Within SevenNet-0 (machine-learned potential), Pt₂WV (Cmmm) (remark: without LO-TO splitting) is found to have a top zone-centre optical mode of 156 cm^-1.
Within DFT-r2SCAN, VPd$_{2}$ (#71) (remark: without LO-TO splitting) is found to have a top zone-centre optical mode of 226 cm^-1.